DFT results

PBEsol on HSE06 geometries predicts that In on Si's site next to a vacancy of Si in diamond cubic Si (Fd-3m) (charge -2, spin 1/2, about C2h symmetry, nucleus: Si with 4 Si at 2.35 to 2.36 Å, 3.91 Å from the atom with the most spin, mean of 4 alike) has a N↑ − N↓ in the atom's Voronoi cell of 0.015 electrons.